r²SCAN gives Cr5TeI8 (C2/m) a net spin moment of 0.0 μB/atom. r²SCAN gives rhombohedral Si₂O(SO₄)₃ (R3̄c) a net spin moment of 0.0 μB/atom. HSE06 predicts that hexagonal BaF₂ (P6̄2m) has a net spin moment of 0.0 μB/atom. r2SCAN+rVV10 predicts that TiCl3 (Immm) has a net spin moment of 0.0 μB/atom. r2SCAN+rVV10 gives Cs2CoAs2 (Amm2) a net spin moment of 0.0 μB/atom. GGA-PBE gives BaS2O7 (P-1) a net spin moment of 0.0 μB/atom. r²SCAN predicts that hexagonal Cs₃GaTe₃ (P6̄2m) has a net spin moment of 0.0 μB/atom. r²SCAN predicts that orthorhombic EuIrGe₂ (Cmcm) has a net spin moment of 0.0 μB/atom.